DFT results

compound; symmetry; system; functional; result
CsRbI2; R-3m, rhombohedral; (11-20) slab, t_film = 13.5 Å; PBE; computed energy gap 3.37 eV
manganese monosulfide (MnS); Cmc21, orthorhombic; neutral vacancy on the S sublattice (VS), 32 atoms per supercell; r²SCAN; "net μ_spin per cell 0.000 μ_B; maximum local spin moment 4.207 μ_B"